Simulation summary

compound, symmetry, case, theory, remark, result
CdGeN2, I-42d, -, r²SCAN, -, Frohlich constant for electrons 0.401; electron polaron binding energy E_p 29 meV; electron polaron effective mass 0.16 m0; average energy of the polar longitudinal-optic modes 71 meV
Nb8SrO14, Pbam, absolute temperature 300 K, r²SCAN, -, median mean free path of heat carriers 23 nm; median heat-carrier speed 3.3 km s⁻¹; median phonon lifetime (heat-carrying modes) 7.1 ps
GeTeSe, C2/m, -, r2SCAN+rVV10, without LO-TO splitting, ω_max(Γ) 291 cm-1
AlN, P42/mnm, -, r²SCAN, -, root-mean-square displacement of Al along one axis at 298 K 0.057 Å; root-mean-square displacement of N along one axis at 298 K 0.060 Å